Computed values

DFT-PBEsol gives the (001) surface of Ca2Ni (Cmcm) (9.9 Å film) a surface energy per unit area of 0.7 J/m².